DFT results

We ran r2SCAN+D3(BJ) on vanadium incorporated on the Mo sublattice in Rb₂MoO₂S₂ (C2/c, #15) (1/4 substitution) and found that its energy of substitution is 0.2 eV.
When Zr substituting for Sc (14-fold site) in Sc3VRu4 (P4/mmm) (1 in 12) is calculated with mBEEF (remark: doubtful: it includes the strain energy of another functional's geometry), the energy of substitution is -0.4 eV.
When Ti substituting for V in rutile VO2 (P42/mnm) (1 in 8) is calculated with LDA (remark: doubtful: it includes the strain energy of another functional's geometry), the energy of substitution is -1.8 eV.
We ran PET-OMAD-S (machine-learned potential) on Ca incorporated on the Y sublattice (Ca_Y) in Mg₃Y₃PdGa₂ (P31m, #157) (1/9 substitution) and found that its energy of substitution is 0.5 eV.
We ran PBEsol+D3(BJ) on Pb incorporated on the Ga sublattice (Pb_Ga) (site 1 of 2) in InCu₃Ga₄O₈ (Pmm2, #25) (1/8 substitution) (remark: doubtful: it includes the strain energy of another functional's geometry) and found that its energy of substitution is 4.5 eV.
When Si incorporated on the P sublattice (Si_P) in BaYP₂O₈ (P3̄m1, #164) (1/6 substitution) is calculated with PBEsol, the energy of substitution is 2.0 eV.
We ran SCAN on Sb incorporated on the Sn sublattice (Sb_Sn) in SnGe₉Si₂ (P4̄m2, #115) (1/4 substitution) (remark: doubtful: it includes the strain energy of another functional's geometry) and found that its energy of substitution is 0.5 eV.
We ran PBEsol on S incorporated on the O sublattice (S_O) (6-fold site) in actinium(III) oxide (Ac₂O₃) (P3̄m1, #164) (1/27 substitution) and found that its energy of substitution is 2.2 eV.
When Cu incorporated on the In sublattice (Cu_In) (11-fold site) in Ni₂In₃ (P3̄m1, #164) (1/18 substitution) is calculated with HSE06 (remark: doubtful), the energy of substitution is 0.7 eV.
When Pb incorporated on the Al sublattice (Pb_Al) in 211 MAX phase Nb₂AlC (1/8 substitution) is calculated with LDA (remark: doubtful: it includes the strain energy of another functional's geometry), the energy of substitution is 1.0 eV.
We ran PET-MAD-S 1.6 (machine-learned potential) on La incorporated on the Sr sublattice (La_Sr) in SrCuBi (P4/nmm, #129) (1/8 substitution) and found that its energy of substitution is -0.4 eV.
When Mn substituting for Cr in La2CrAl3 (P63/mmc) (1 in 6) is calculated with PBEsol, the energy of substitution is -0.4 eV.